α-cristobalite SiO2(101) with 4.9 single silanols per nm², band of the O-H stretch of hydrogen-bonded OH bonded to Si (2 modes per cell) at the reacting site before the step Hf-O-H* + InMe3 → Hf-O-InMe2* + CH4 (earlier: HfCl4 binds at O-H and loses Cl as HCl, then H2O replaces the grafted group's Cl with OH, releasing HCl (three times)), 1.6 nm² cell; r²SCAN+rVV10 (remark: such values missed their lab check in r2SCAN+rVV10; rough for a hydrogen-bonded group); anharmonic wavenumber (Morse estimate): 3072 cm-1